DFT results

According to HSE06, the tetragonal Al2Nb3(100) surface in P4/mbm, No. 127 (slab thickness = 13.9 Å) has a work function φ of 4.2 eV.

At the LDA level, the tetragonal Ru5Ta4Zn(110) surface in P4/mmm, No. 123 (slab thickness = 4.5 Å) shows a work function φ of 4.6 eV.

At the r2SCAN+SOC level, the (001) surface of MoSi2 in Pnma (4.2 Å film) shows a work function φ of 3.8 eV. Measurements on MoSi2 (I4/mmm) find a work function of 4.73 eV.

At the LDA level, the (101) surface of MnAl in P4/mmm (8.5 Å film) shows a work function φ of 4.7 eV.

According to HSE06, the rhombohedral CGaZr2(11-20) surface in R3m, No. 160 (slab thickness = 8.2 Å) has a work function φ of 2.7 eV.

According to PBEsol, a film with its surfaces parallel to the (100) planes of NbPd8 (approximately 8 Å thick, {110} in cubic notation, with silver replacing the outermost palladium) has a work function φ of 4.5 eV.

At the BEEF-vdW level, the (100) surface of LaPtAlSi2 in I4mm (6.5 Å film) shows a work function φ of 4.1 eV.

According to r²SCAN, the rhombohedral FePt4(10-11) surface in R-3m, No. 166 (slab thickness = 7.1 Å) has a work function φ of 5.4 eV.

According to LDA, the rhombohedral Au2SbSn(10-10) surface in R-3m, No. 166 (slab thickness = 11.7 Å) has a work function φ of 4.7 eV.

According to BEEF-vdW, a sheet of VSn2S4Se2 in C2/m (1 layer) has a work function φ of 6.2 eV.

According to HSE06, the tetragonal Ge2La2Sc(100) surface in P4/mbm, No. 127 (slab thickness = 7.5 Å) has a work function φ of 2.4 eV.

At the BEEF-vdW level, the (110) surface of Ca4In2O in I41/amd (8.6 Å film) shows a work function φ of 3.1 eV.